Calculated properties

Within transition-state theory on ωB97M-V//r²SCAN+rVV10, the reaction Ru(EtCp)* + H2 → RuH(EtCp)* + H* (with that H on an atom that held the fragment) on methylated amorphous SiO2 (a model of SiOCH), with 2.8 Si-CH3 and 1.4 OH per nm², carrying the product of O-H* + Ru(EtCp)2 → O-Ru(EtCp)* + EtCpH (cell footprint 1.45 nm², gas pressure set to 10 Pa) (remark: not checked against measurements; one patch of a glass that a learned potential made; the precursor's own reaction is doubtful; the slab may have a lower form) is found to have an activation energy of the reaction from the adsorbed state, from the local Arrhenius slope at 250 °C of 0.95 eV, a log10 of the first-order rate constant for reaction of the adsorbed species, in s⁻¹, at 250 °C of 4.0, a lg(k_rev/s⁻¹), T = 250 °C of 12.1 and a log10 of the forward rate per site in s⁻¹ at 250 °C, ignoring the reverse reaction of -2.3.
Within transition-state theory on HSE06-D3(BJ)//r²SCAN+rVV10, the reaction [C4H11O3Si]* + Mo(CO)6 → [C4H11O3Si]Mo(CO)5* + CO at a full inhibitor layer of butyltrihydroxysilane (bound by Si(nBu)(OH)3 + NH2* → SiC4H11O3* + NH3; 3.4 per nm²) on a-Si3N4 surface bearing 4.3 NH2 groups and 4.3 NH groups per nm² (cell footprint 1.16 nm², gas pressure set to 10 Pa) (remark: not checked against measurements; from a constrained structure, not a true saddle; its edge-sharing tetrahedra may be unusually reactive; one patch of a glass that a learned potential made; the slab has a lower form; with estimated vibrations) is found to have an activation energy of the reaction from the adsorbed state, from the local Arrhenius slope at 250 °C of 1.79 eV, a log10 of the first-order rate constant for reaction of the adsorbed species, in s⁻¹, at 250 °C of -5.0 and a log10 of the reaction probability per impingement at T = 250 °C of -17.3.
Within transition-state theory on rev-vdW-DF2//r²SCAN+rVV10, the reaction HfCl4 → HfCl3* + Cl* at a full inhibitor layer of 3-hexyne (bound by hexyne → C6H9* + ½ H2; 3.4 per nm²), less one molecule per cell, on bare W(110) (1.48 nm² cell, gas at 10 Pa) (remark: not checked against measurements; from a constrained structure, not a true saddle; the top may be a constrained point on the way into the layer; with estimated vibrations) is found to have an activation energy of the reaction from the adsorbed state, from the local Arrhenius slope at 250 °C of 0.25 eV, a log10 of the first-order rate constant for reaction of the adsorbed species, in s⁻¹, at 250 °C of 9.7, a lg(k_rev/s⁻¹), T = 250 °C of -0.7 and a log10 of the reaction probability per impingement at T = 250 °C of -2.9.
Within transition-state theory on r²SCAN+rVV10, the reaction HfCp(NMe2)3 → C11H22HfN3* + H* (by C-H scission; HfCp(NMe2)3 = (cyclopentadienyl)tris(dimethylamido)hafnium) at a full inhibitor layer of butanethiol (bound by BuSH → C4H9S* + ½ H2; 5.7 per nm²), less one molecule per cell, on Ru (0001), bare (cell footprint 1.57 nm², gas pressure set to 10 Pa) (remark: not checked against measurements; a higher saddle may lie on the way; an unconfirmed saddle; with estimated vibrations) is found to have an activation energy of the reaction from the adsorbed state, from the local Arrhenius slope at 250 °C of 2.28 eV, a log₁₀ of the Arrhenius prefactor for the surface reaction starting from the adsorbed state, in s⁻¹, at 250 °C of 8.4, a log10 of the first-order rate constant for reaction of the adsorbed species, in s⁻¹, at 250 °C of -13.6 and a log10 of the reaction probability per impingement at T = 250 °C of -26.7.